| Compound | System | Functional | Remark | Result |
|---|---|---|---|---|
| inward N transport at the C54-TiSi₂(131) surface terminated by both Si and Ti | axes a < b < c, the most weakly bound atom of an adsorbed layer of 9.5 N atoms/nm² (7 per cell), with the others left on the surface, from its most stable site on the surface to that up to 2.15 Å deep | RPBE on rescaled rev-vdW-DF2 geometries | not checked against measurements; the layer reconstructs the surface, and other reconstructions may be lower; a lower route may have been missed | overall electronic energy barrier (w/o ZPVE) 1.79 eV |
| Zn on Hf's site near the interface of amorphous HfO2 on amorphous InGaZn4O7 | 1.9 Å into the amorphous HfO2 from interface 2, at a site bonded to 8 O, Fermi level at the VBM of amorphous InGaZn4O7, against hcp Zn and hcp Hf | DFT-HSE06 | one site in one model; not converged with the cell's size; a hybrid's energy for a metal is a doubtful reference; not checked against measurements | formation energy of the defect with charge q = 0 8.51 eV |